First-principles data

Within GGA-PBEsol, Be2GeSiAsP3 [P1] is found to have a B0 of 90 GPa.

Within GGA-PBEsol, Ca substituting for La in La4Rh [I41/amd] (1 in 24) is found to have an energy of substitution of 0.16 eV.

KYSiSe₂S₂ [P2₁, No. 4] was studied in LDA (remark: doubtful: it includes the strain energy of another functional's geometry), where its mixing energy relative to KYSiS₄ and KYSiSe₄ in the P21 structure equals 2.951 meV per atom.

Ca₂RhAl intermetallic [R3m, No. 160] was studied in PET-OMAD-S (machine-learned potential), where its ΔEf equals -0.46 eV per atom.

The neutral gallium vacancy (site 6 of 7) in ordered Ga₀.₈₇₅Al₀.₁₂₅Te₀.₅Se₀.₅ [P3m1, No. 156] (relative to the pure elements, supercell of 48 atoms) was studied in rVV10 (remark: doubtful: a label or description may not fit the structure that was computed), where its defect formation enthalpy ΔHf equals 1.57 eV.

The (001) face of Zr₄Ag intermetallic [I4/mmm, No. 139] (film 10.6 angstroms in thickness) was studied in MEAM (force field), where its surface formation energy equals 2.37 J/m^2.

Within MS0, the neutral niobium vacancy (next to 5 Ge and 5 Pt) in niobium platinum germanide NbPtGe [P2₁/m, No. 11] (supercell size: 36 atoms) is found to have a N(E) within ~0.4 eV of EF of 0.492 states/eV per atom.

CoPt4 [I4/mmm] was studied in r²SCAN, where its lattice parameter a equals 2.732 angstrom and its cell length c equals 19.46 angstrom.

Within r²SCAN, tantalum substituting for molybdenum in A15 Mo₃Ge (1 out of 24) is found to have a N(E) within ~0.4 eV of EF of 0.477 states/eV per atom.

Within GGA-PBEsol, the hafnium manganese germanide Hf₂Mn₃Ge [P6₃/mmc, No. 194] is found to have a volume of 14.0 A^3/atom.

The (11-20) face of strontium lanthanum platinum phosphide SrLaPt₂P₂ [P-3m1, No. 164] (film 6.2 angstroms in thickness) was studied in HSE (remark: doubtful: it includes the strain energy of another functional's geometry), where its surface formation energy equals 1.23 J/m^2.

Tin substituting for germanium in GeSi₁₁ [R3, No. 146] (1 out of 4) was studied in SCAN (remark: doubtful: it includes the strain energy of another functional's geometry), where its energy of substitution equals 0.62 eV.

Within r2SCAN+D3(BJ), a two-dimensional structure of Ag₂TeI₆ [P-31m, No. 162] (4 layers thick) is found to have an ionization potential (IP) of 5.92 eV.

The (001) surface of Cd2SiO4 [Fddd] (14.8 Å film) was studied in HSE, where its surface formation energy equals 0.85 J/m^2.

Within r2SCAN+SOC, silver substituting for tantalum in cubic Laves phase TaCr₂ (1 out of 8) is found to have an energy of substitution of 2.21 eV.

Within r²SCAN, the (10-10) face of Ti₃MoAl₂ intermetallic [P-3m1, No. 164] (film 11.6 angstroms in thickness) is found to have a surface formation energy of 2.42 J/m^2.

Within PET-OMat-S (machine-learned potential), Mg₂Pb₃GeSn₂Se₈ [C2/m, No. 12] is found to have a G_VRH of 26.00 GPa, a modulus of elasticity (Hill average) of 66.55 GPa, a highest Γ-point phonon frequency of the simulation cell of 178.0 cm^-1, a mixing energy relative to MgPb₂SnSe₄ and MgGe₂SnSe₄ in the Cmmm structure of 1.502 meV per atom, a VRH Poisson's ratio of 0.280 and a polycrystalline longitudinal elastic wave velocity vl of 3.671 km s⁻¹.

Within r²SCAN, Ru substituting for Al in 2H-CuAlO2 [P63/mmc] (5.56% Ru) is found to have a total spin magnetic moment of the cell of 1 Bohr magnetons and a maximum atom-resolved spin moment of 0.690 Bohr magnetons.

Within AM05, Ir₄NbSn₇ intermetallic [Fd-3m, No. 227] (far configuration) (remark: doubtful: it includes the strain energy of another functional's geometry) is found to have a pair binding energy (negative = bound) of 0.507 eV.

Within r²SCAN, iron substituting for copper in Hf₄RhCu intermetallic [P4/mmm, No. 123] (1 out of 4) is found to have an energy of substitution of 0.73 eV.

Neutral interstitial helium in MgLaCu₂Ga₂ intermetallic [C2/m, No. 12] (supercell size: 24 atoms) was studied in r²SCAN, where its displacement d_max of the most displaced host atom equals 0.318 angstrom.

Sulfur substituting for oxygen (5-fold site) in potassium metaniobate [Amm2, No. 38] (8.33% S doping) was studied in r²SCAN (remark: doubtful: the cells may differ in a second way, such as a distortion that only some of them made, so their differences needn't come from the stated change), where its lattice parameter a equals 4.513 angstrom, its unit-cell edge length b equals 5.605 angstrom, its cell length c equals 5.610 angstrom, its mean dopant–neighbour distance over the 2 closest atoms equals 2.461 angstrom and its relative variation of the volume per atom equals 9.032 %.

Within HSE, the (001) face of potassium tungsten sulfide K₃WS₄ [I-43m, No. 217] (film 19.0 angstroms in thickness) (remark: doubtful: it includes the strain energy of another functional's geometry) is found to have a surface formation energy of 0.21 J/m^2.

Within MGGAC, FeB-type titanium monosilicide [Pnma, No. 62] is found to have a N(E) within ~0.4 eV of EF of 0.355 states/eV per atom.